| Formula | Functional | Remark | Hole barrier [eV] |
|---|---|---|---|
| a-Hf$_{0.9}$La$_{0.1}$O$_{1.95}$–4H-SiC interface | r2SCAN with hybrid band edges | a learned potential made the glass | 2.17 |